Gd2C(0001) surface [P-3m1] was studied in r2SCAN meta-GGA, where its γ_surf equals 0.59 J/m2.
Zr8C3N2 [C2/m] was studied in r2SCAN meta-GGA, where its total magnetic moment per atom equals 0.00 μ_B/atom.
Dy2W3O12 [R-3c] was studied in r2SCAN meta-GGA (remark: 4f moments left out), where its total magnetic moment per atom equals 0.00 μ_B/atom.
The (301) surface of CoPt8 [I4/mmm] (slab: large) was studied in RPBE, where its RPBE ΔE_ads(*H) equals -0.35 eV, its RPBE ΔE_ads(*O) equals 1.19 eV and its RPBE adsorption energy difference E_ads(H) − E_ads(O) equals -1.54 eV.
Within HSE06 hybrid DFT, CsTaWN4 [P6_3] is found to have a theoretical band-gap energy of 2.63 eV.
Within HSE06 hybrid DFT, CdS2 [Pbca] is found to have a theoretical band-gap energy of 1.96 eV.
Within r2SCAN+rVV10, the (210) surface of BaHgS2 [Pa-3] is found to have a γ_surf of 0.60 J/m2.
Within r2SCAN meta-GGA, Gd8AgGa7O24(10-2) surface [P2_1/c] is found to have a γ_surf of 1.22 J/m2.
SrTiO2F [Pnma] was studied in r2SCAN meta-GGA, where its theoretical density equals 4.84 g/cm^3, its formation energy ΔEcp relative to the most competing phases equals 173 meV/atom and its cohesive energy equals 6.00 eV/atom.
CaZnGeO4 [Pnma] was studied in r2SCAN meta-GGA, where its theoretical density equals 4.45 g/cm^3, its formation energy ΔEcp relative to the most competing phases equals 18 meV/atom and its cohesive energy equals 4.95 eV/atom.
Cu3Mn2Ta2O12(100) surface [Pn-3] was studied in r2SCAN+U, where its γ_surf equals 1.31 J/m2.
CaAlCrO4 [Pnma] was studied in HSE06 hybrid DFT, where its theoretical band-gap energy equals 4.98 eV.
Within r2SCAN meta-GGA, PtCr2O6 [P42/mnm] is found to have a compression modulus of 256 GPa.
Within HSE06 hybrid DFT, CsOH [Cmc2_1] is found to have a theoretical minimum direct band gap of 5.42 eV and a theoretical band gap in the presence of spin-orbit coupling of 5.41 eV.
Within r2SCAN meta-GGA, the (011) surface of RbGa3O5 [Pmma] is found to have a γ_surf of 0.95 J/m2.
Within r2SCAN meta-GGA, BaIrO3 [Pnma] is found to have a total magnetic moment per atom of 0.08 μ_B/atom. As measured, BaIrO3 (9R, C2/m) has a saturation moment per atom of 0.006 μB (single crystal, weak ferromagnetism, approximate, below Tc).
Within r2SCAN meta-GGA, La17GdO24Cl6 [P1] is found to have a compression modulus of 58 GPa.
Within r2SCAN meta-GGA, RuRh3 [Pm-3m] is found to have a compression modulus of 298 GPa.
CdAlSbSe(01-15) surface [R3m] was studied in r2SCAN+rVV10 (remark: may be polar), where its γ_surf equals 0.77 J/m2.
Ca3(PO4)2(10-1) surface [P2_1/c] was studied in r2SCAN meta-GGA, where its γ_surf equals 0.66 J/m2.
Within r2SCAN meta-GGA, HfTaFeCoAs2 [Pmn2_1] is found to have a formation energy from the elements of -0.58 eV/atom.
Within r2SCAN+rVV10, BiMgSbO6 [P-42_1m] is found to have a formation energy from the elements of -1.73 eV/atom.
In2SbSeS [P-3m1] was studied in r2SCAN+rVV10, where its total magnetic moment per atom equals 0.00 μ_B/atom.
Within r2SCAN meta-GGA, Pt14CuGe(001) surface [P2] is found to have a γ_surf of 1.49 J/m2.
Within HSE06 hybrid DFT, Ni6Fe2O9 [R-3] is found to have a formation energy from the elements of -1.53 eV/atom.
Within r2SCAN+U, CuMn2O4 [P4122] is found to have a maximum atomic magnetic moment μ_max of 3.43 μ_B, a Fermi-level spin polarization magnitude of 100 % and an energetic preference for ferromagnetism over the lowest-lying alternative ordering of 26 meV per magnetic atom.
Within r2SCAN+rVV10, Ba3Ag4 [Immm] is found to have a total magnetic moment per atom of 0.00 μ_B/atom.
The (001) surface of α-Li2IrO3 [C2/m] (slab: large) was studied in the study of adsorption in HSE06+D4 (starting from r2SCAN's structures), where its HSE06-D4 adsorption energy of CO equals -1.11 eV.
Pt4Si7 [Fd-3m] was studied in GGA-PBEsol, where its compression modulus equals 161 GPa.
HgBe2Te3 [Cmc2_1] was studied in r2SCAN+rVV10, where its formation energy from the elements equals -0.35 eV/atom.
Ga3Mo6N4 [P-6m2] was studied in r2SCAN meta-GGA, where its theoretical density equals 8.80 g/cm^3, its formation energy ΔEcp relative to the most competing phases equals 96 meV/atom, its cohesive energy equals 5.07 eV/atom and its D(EF) equals 0.56 per eV per atom.
The (102) surface of KW3Te3 [Pnma] was studied in r2SCAN+rVV10, where its γ_surf equals 0.32 J/m2.